Simulation summary

baddeleyite-type HfO2, (Al_Hf–Lu_Hf) defect complex, charge -1, spin 1/2, about C1 symmetry, nucleus: O with 3 Hf at 2.04 to 2.13 Å, 4.92 Å from the atom with the most spin by DD-PBE0 on HSE06 geometries (remark: this charge is never the stable one; the sign means little, as η is near 1) → eQV_zz/h at the ¹⁷O nucleus -0.63 MHz
α-cristobalite SiO2(101) with 4.9 single silanols per nm², reaction O-Mn(iPr-amd)* + NH3 → O-Mn(NH2)* + HiPr-amd (co-reactant's ligand exchange; following O-H* + Mn(iPr-amd)2 → O-Mn(iPr-amd)* + HiPr-amd; the grafted Mn is bonded to one O and one OH of the surface; iPr-amd = N,N'-diisopropylacetamidinato), 1.63 nm² cell by HSE06-D3(BJ)//r2SCAN+rVV10 (remark: not checked against measurements; other bonds change too) → energy change on going from the separated reactants to the separated products 0.00 eV